Sn3BaS4 (Pm, No. 6) by r2SCAN+rVV10 shifted to the HSE06 gap → index of refraction at 589 nm along a principal axis tilted 35° from a 3.55, 589 nm refractive index for polarization 37° off the c-axis 3.67, real part of the refractive index for E ∥ b at 589 nm 4.30
Ca2Tl3SbO6 (C2/m, No. 12) by r2SCAN shifted to the HSE06 gap → RI at 589 nm (close to the ab-plane normal) 2.65, index of refraction at 589 nm along a principal axis tilted 7° from a 2.79, real part of the refractive index for E ∥ b at 589 nm 2.82
Co2YTlCl8 (R-3, No. 148) by r2SCAN+U+rVV10 shifted to the HSE06 gap → refractive index for 589 nm light polarised normal to the c axis 1.86, refractive index n_c at 589 nm 1.88
NpBa2Cl8 (C2/m, No. 12) by r2SCAN+rVV10 shifted to the HSE06 gap → real part of the refractive index for E ∥ b at 589 nm 1.94, 589 nm refractive index for polarization 6° off the c-axis 1.96, refractive index at 589 nm nearly normal to the bc plane 2.00
RbHg2VBr8 (P-1) by r2SCAN+rVV10 shifted to the HSE06 gap → n(589 nm) at 31° from the b axis 1.96, index of refraction at 589 nm along a principal axis tilted 37° from a 2.02, 589 nm refractive index for polarization 54° off the c-axis 2.17
DyPrNa2O4 (I-4m2, No. 119) by r2SCAN shifted to the HSE06 gap → refractive index for 589 nm light polarised normal to the c axis 1.87, refractive index n_c at 589 nm 1.90
K2C3O5N4 (P21/c) by r2SCAN shifted to the HSE06 gap → 589 nm refractive index for polarization 29° off the c-axis 1.53, real part of the refractive index for E ∥ b at 589 nm 2.14, index of refraction at 589 nm along a principal axis tilted 46° from a 2.64
RbCaNpCl6 (P-31c) by r2SCAN+rVV10 shifted to the HSE06 gap → refractive index for 589 nm light polarised normal to the c axis 1.64, refractive index n_c at 589 nm 1.61
Ag6CaCl8 (P-3, No. 147) by r2SCAN+rVV10 shifted to the HSE06 gap → refractive index for 589 nm light polarised normal to the c axis 2.05, refractive index n_c at 589 nm 1.97
LiCl·H2O (Cmcm, No. 63) by r2SCAN shifted to the HSE06 gap → refractive index at 589 nm for light polarized along a 1.64, real part of the refractive index for E ∥ b at 589 nm 1.61, refractive index n_c at 589 nm 1.62 [measured: LiCl(H2O) (tetragonal, P42/nmc): refractive index 1.63 (at 589 nm)]
La2O2(CN2) (lanthanum dioxymonocyanamide) (P63/mmc, No. 194) by r2SCAN shifted to the HSE06 gap → refractive index for 589 nm light polarised normal to the c axis 1.89, refractive index n_c at 589 nm 2.22
BiEuSr2Na3Sb2 (Amm2, No. 38) by r2SCAN+rVV10 shifted to the HSE06 gap → refractive index at 589 nm for light polarized along a 3.07, real part of the refractive index for E ∥ b at 589 nm 3.11, refractive index n_c at 589 nm 3.06